First-principles data

- AgPb4 [Ccce, orthorhombic]: r²SCAN surface energy of the most stable facet and termination 0.25 J/m^2, work function of the most stable termination of the lowest-energy surface 3.75 eV
- HfRhGe [Pnma, orthorhombic]: r²SCAN surface energy of the most stable facet and termination 1.77 J/m^2, work function of the most stable termination of the lowest-energy surface 4.63 eV
- Sc3ZrN4 [Cmmm, orthorhombic]: r²SCAN surface energy of the most stable facet and termination 1.42 J/m^2, work function of the most stable termination of the lowest-energy surface 2.08 eV
- Pd3Te4 [C2/m]: r²SCAN surface energy of the most stable facet and termination 0.23 J/m^2, work function of the most stable termination of the lowest-energy surface 4.75 eV
- κ-Hf9Mo4B: r²SCAN surface energy of the most stable facet and termination 1.95 J/m^2
- MnGaAl2 [I4/mmm, tetragonal]: r²SCAN surface energy of the most stable facet and termination 0.87 J/m^2, work function of the most stable termination of the lowest-energy surface 4.26 eV
- Zr3Tc2In [P4/mmm, tetragonal]: r2SCAN+rVV10 surface energy of the most stable facet and termination 1.48 J/m^2, work function of the most stable termination of the lowest-energy surface 3.84 eV
- InSb2Te4 [R-3m, rhombohedral]: r2SCAN+rVV10 surface energy of the most stable facet and termination 0.17 J/m^2, work function of the most stable termination of the lowest-energy surface 4.67 eV
- YCoSn [Pnma]: r2SCAN+rVV10 surface energy of the most stable facet and termination 1.09 J/m^2
- Ta5W4 [I4/mmm, tetragonal]: r²SCAN surface energy of the most stable facet and termination 2.62 J/m^2, work function of the most stable termination of the lowest-energy surface 4.97 eV
- Ta2Te [P4/nmm]: r²SCAN surface energy of the most stable facet and termination 0.09 J/m^2, work function of the most stable termination of the lowest-energy surface 3.74 eV
- TiCoPt2 [P4/mmm]: r²SCAN surface energy of the most stable facet and termination 1.89 J/m^2, work function of the most stable termination of the lowest-energy surface 5.13 eV
- Fe4GaAl3 [I4/mmm, tetragonal]: r²SCAN surface energy of the most stable facet and termination 1.10 J/m^2, work function of the most stable termination of the lowest-energy surface 4.15 eV
- ScRhSb [F-43m, cubic]: r²SCAN surface energy of the most stable facet and termination 0.82 J/m^2, work function of the most stable termination of the lowest-energy surface 4.28 eV
- MnFe2Sn3 [Cmmm, orthorhombic]: r²SCAN surface energy of the most stable facet and termination 0.47 J/m^2, work function of the most stable termination of the lowest-energy surface 4.58 eV
- Y3GaSi3 [Imm2, orthorhombic]: r²SCAN surface energy of the most stable facet and termination 1.04 J/m^2, work function of the most stable termination of the lowest-energy surface 3.69 eV
- Co2FeSi [Fm-3m]: r²SCAN surface energy of the most stable facet and termination 2.12 J/m^2, work function of the most stable termination of the lowest-energy surface 4.76 eV
- LiPd2Cu [P4/mmm, tetragonal]: r²SCAN surface energy of the most stable facet and termination 1.25 J/m^2
- HfTi2N3 [Immm, orthorhombic]: r²SCAN surface energy of the most stable facet and termination 1.54 J/m^2, work function of the most stable termination of the lowest-energy surface 2.43 eV
- Mg2Rh3Sb [P-3m1, trigonal]: r²SCAN surface energy of the most stable facet and termination 1.07 J/m^2, work function of the most stable termination of the lowest-energy surface 4.47 eV
- ScGeO [P4/nmm, tetragonal]: r²SCAN surface energy of the most stable facet and termination 0.89 J/m^2, work function of the most stable termination of the lowest-energy surface 4.25 eV
- Ti2CSb [P63/mmc]: r²SCAN surface energy of the most stable facet and termination 0.28 J/m^2, work function of the most stable termination of the lowest-energy surface 4.82 eV
- LaScGe [I4/mmm, tetragonal]: PBEsol surface energy of the most stable facet and termination 0.66 J/m^2, work function of the most stable termination of the lowest-energy surface 2.32 eV
- ScHf3Si4 [Pm]: r²SCAN surface energy of the most stable facet and termination 1.35 J/m^2, work function of the most stable termination of the lowest-energy surface 3.44 eV
- NbTe4 [P4/ncc, tetragonal]: r2SCAN+rVV10 surface energy of the most stable facet and termination 0.28 J/m^2, work function of the most stable termination of the lowest-energy surface 4.67 eV
- Sc6S5 [C2/m]: r²SCAN surface energy of the most stable facet and termination 0.70 J/m^2, work function of the most stable termination of the lowest-energy surface 2.80 eV
- V2GaC [P63/mmc]: r²SCAN surface energy of the most stable facet and termination 1.89 J/m^2, work function of the most stable termination of the lowest-energy surface 4.29 eV
- Sc2Hf3N4 [P-3m1, trigonal]: r²SCAN surface energy of the most stable facet and termination 1.59 J/m^2, work function of the most stable termination of the lowest-energy surface 2.90 eV
- YCCl [C2/m, monoclinic]: r2SCAN+rVV10 surface energy of the most stable facet and termination 0.11 J/m^2, work function of the most stable termination of the lowest-energy surface 4.54 eV
- 1T'-MoTe2: r2SCAN+rVV10 surface energy of the most stable facet and termination 0.18 J/m^2, work function of the most stable termination of the lowest-energy surface 4.75 eV
- PaMgPt2 [Fm-3m, cubic]: r²SCAN surface energy of the most stable facet and termination 1.07 J/m^2, work function of the most stable termination of the lowest-energy surface 3.49 eV
- Zr5CuSb3 [P63/mcm, hexagonal]: r2SCAN+rVV10 surface energy of the most stable facet and termination 1.24 J/m^2, work function of the most stable termination of the lowest-energy surface 4.31 eV